H2Se/Si(100)-p(2×2), clean surface with buckled dimers (coverage 0.85 per nm², reacted: split into SeH (on Si) and H (on Si), 1 Se-H bond opened) was studied in rev-vdW-DF2//r²SCAN+rVV10 (remark: the same calculation in r2SCAN+rVV10 missed its lab check), where its reactive adsorption energy from the gas (negative if exothermic) equals -2.28 eV.
Within vdW-DF2, GaEt3 adsorbed on bare NiSi(010), in the setting Pnma, whose b is the shortest axis (coverage 0.89 per nm², reacted: split into GaC2H5 (on Ni) and 2 × C2H5 (on Si), 2 Ga-C bonds opened) (remark: not checked against measurements; the thin slab distorts; the surface is metastable, as it has a lower form; other products may be lower) is found to have a reactive adsorption energy from the gas (negative if exothermic) of -2.25 eV.
ZnMe2 adsorbed on Si0.5Ge0.5(100)-(2×1), with one H on each dimer atom (coverage 0.82 per nm², reacted: split into ZnCH3 (on Ge) and CH3 (on Si), 1 Zn-C bond opened) was studied in HSE06-D3//r²SCAN+rVV10 (remark: not checked against measurements; one random arrangement of the alloy; other products may be lower), where its reactive adsorption energy from the gas (negative if exothermic) equals -0.88 eV.
bis(N,N'-diisopropylacetamidinato)magnesium adsorbed on α-cristobalite SiO2(101) with 4.9 single silanols per nm² (coverage 0.61 per nm², reacted: MgC16H36N4 (with H2 from the surface, on O), 2 Mg-N bonds opened) was studied in RPBE-D3//r²SCAN+rVV10 (remark: the same calculation in r2SCAN+rVV10 missed its lab check; other products may be lower), where its reactive adsorption energy from the gas (negative if exothermic) equals -3.49 eV.
Within ωB97M-V//r²SCAN+rVV10, XeF2 adsorbed on bare rutile SnO2(110) (coverage 0.78 per nm², reacted: split into XeF (on O) and F (on Sn), 1 Xe-F bond opened) (remark: not checked against measurements; depends on the slab's thickness; other products may be lower) is found to have a reactive adsorption energy from the gas (negative if exothermic) of -2.30 eV.
InMe3 adsorbed on TiN(111), with a full layer of O in the places of the next N (coverage 1.08 per nm², reacted: split into InC2H6 (on O) and CH3 (on Ti), 1 In-C bond opened) was studied in vdW-DF2 (remark: not checked against measurements; an idealized termination; other products may be lower), where its reactive adsorption energy from the gas (negative if exothermic) equals -1.80 eV.
tBuCOOH adsorbed on hydroxylated monoclinic HfO2(-111), with 2.3 terminal OH and 2.3 bridging OH per nm² (coverage 0.76 per nm², reacted: split into C5H9O2 (on Hf) and H (on O), 1 O-H bond opened) was studied in RPBE-D3//r²SCAN+rVV10 (remark: not checked against measurements; other products may be lower), where its reactive adsorption energy from the gas (negative if exothermic) equals -2.10 eV.
Within rev-vdW-DF2//r²SCAN+rVV10, HCl adsorbed on Ge(100)-(2×1), with one OH and one H on each dimer, and every OH on the same side of the row (coverage 0.78 per nm², reacted: split into Cl (on Ge) and OH2 (with OH from the surface, unbound), 1 Cl-H bond opened) (remark: not checked against measurements; other products may be lower) is found to have a reactive adsorption energy from the gas (negative if exothermic) of -1.19 eV.
SiH3(NEt2) adsorbed on bare Mo(110) (coverage 0.89 per nm², reacted: split into SiC4H11N (on Mo) and 2 × H (on Mo), 1 Si-H and 1 C-H bonds opened) was studied in rev-vdW-DF2 (remark: the same calculation in r2SCAN+rVV10 missed its lab check; other products may be lower), where its reactive adsorption energy from the gas (negative if exothermic) equals -3.89 eV.
Within optB88-vdW, TiCl4 adsorbed on bare C54-TiSi2(001) (coverage 0.64 per nm², reacted: split into TiCl3 (on Si and Ti) and Cl (on Ti), 1 Ti-Cl bond opened) (remark: not checked against measurements; the thin slab distorts; the surface is metastable, as it has a lower form) is found to have a reactive adsorption energy from the gas (negative if exothermic) of -4.25 eV.
SiHMe3 adsorbed on bare Co(0001) (coverage 1.19 per nm², reacted: split into SiC3H9 (on Co) and H (on Co), 1 Si-H bond opened) was studied in vdW-DF2 (remark: the same calculation in r2SCAN+rVV10 missed its lab check; other products may be lower), where its reactive adsorption energy from the gas (negative if exothermic) equals -0.48 eV.
Within r²SCAN+rVV10, W(CO)6 over Ru(0001) partly covered by a (2×2) O adlayer of one-quarter monolayer in hcp threefold hollows (coverage 0.99 per nm², reacted: split into WC5O5 (on Ru) and CO (on Ru), 1 W-C bond opened) (remark: not checked against measurements; other products may be lower) is found to have a reactive adsorption energy from the gas (negative if exothermic) of -3.44 eV.
Within rev-vdW-DF2, HCl on unpassivated, bare Rh(111) (coverage 1.01 per nm², reacted: split into Cl (on Rh) and H (on Rh), 1 Cl-H bond opened) (remark: the same calculation in r2SCAN+rVV10 missed its lab check; other products may be lower) is found to have a reactive adsorption energy from the gas (negative if exothermic) of -1.83 eV.
Within r²SCAN+rVV10, ClF3 adsorbed on bare rutile TiO2(110) (coverage 0.87 per nm², reacted: split into F2Cl (on O) and F (on Ti), 1 Cl-F bond opened) (remark: not checked against measurements; depends on the slab's thickness; other products may be lower) is found to have a reactive adsorption energy from the gas (negative if exothermic) of -1.84 eV.
Within ωB97M-V//r²SCAN+rVV10, trifluoroacetylacetone (enol) adsorbed on hydroxylated monoclinic ZrO2(-111), with 4.5 bridging OH per nm² (coverage 0.75 per nm², reacted: split into C5H4O2F3 (on Zr) and H (on O), 1 O-H bond opened) (remark: not checked against measurements; other products may be lower) is found to have a reactive adsorption energy from the gas (negative if exothermic) of -2.01 eV.
hexafluoroacetylacetone (enol) adsorbed on bare α-Al2O3(0001) (coverage 0.73 per nm², reacted: split into C5HO2F6 (on Al) and H (on O), 1 O-H bond opened) was studied in r²SCAN+rVV10 (remark: not checked against measurements; other products may be lower), where its reactive adsorption energy from the gas (negative if exothermic) equals -3.04 eV.
Within HSE06-D3//r²SCAN+rVV10, H2S adsorbate on hydroxylated hexagonal wurtzite ZnO(10-10) with surface densities of 3.0 nm⁻² terminal OH, 3.0 nm⁻² bridging OH and 3.0 nm⁻² H2O (coverage 0.75 per nm², reacted: split into SH (on Zn) and H (on O), 1 S-H bond opened) (remark: not checked against measurements; other products may be lower) is found to have a reactive adsorption energy from the gas (negative if exothermic) of -0.73 eV.
Hf(NMe2)4 adsorbed on β-Si3N4(0001) with 6.0 OH and 6.0 NH per nm² (coverage 0.67 per nm², reacted: HfC8H25N4 (with H from the surface, on O)) was studied in ωB97M-V//r²SCAN+rVV10 (remark: not checked against measurements; the surface is metastable, as it has a lower form; other products may be lower), where its reactive adsorption energy from the gas (negative if exothermic) equals -2.13 eV.
Within HSE06-D3//r²SCAN+rVV10, HfCp(NMe2)3 adsorbed on bare AlN(10-10) (coverage 0.59 per nm², reacted: split into HfC9H17N2 (on Al and N) and C2H6N (on Al), 1 Hf-N bond opened) (remark: not checked against measurements; other products may be lower) is found to have a reactive adsorption energy from the gas (negative if exothermic) of -5.66 eV.
adsorption structure of XeF2 on unterminated cubic TaN(100), distorted (coverage 0.65 per nm², reacted: split into Xe (on Ta) and 2 × F (on Ta), 2 Xe-F bonds opened) was studied in rev-vdW-DF2 (remark: the same calculation in r2SCAN+rVV10 missed its lab check; the thin slab distorts; the surface is metastable, as it has a lower form), where its reactive adsorption energy from the gas (negative if exothermic) equals -8.23 eV.
Within RPBE-D3//r²SCAN+rVV10, SiMe3Cl adsorbed on hydroxylated bixbyite Y2O3(111), with 3.1 bridging OH per nm² (coverage 0.52 per nm², reacted: split into SiC3H9 (on O) and Cl (on Y), 1 Si-Cl bond opened) (remark: not checked against measurements; other products may be lower) is found to have a reactive adsorption energy from the gas (negative if exothermic) of -2.70 eV.
TMIn on the bare InP(110) surface (coverage 0.68 per nm², reacted: split into InC2H6 (on In and P) and CH3 (on P), 1 In-C bond opened) was studied in RPBE-D3//r²SCAN+rVV10 (remark: the same calculation in r2SCAN+rVV10 missed its lab check; other products may be lower), where its reactive adsorption energy from the gas (negative if exothermic) equals -1.63 eV.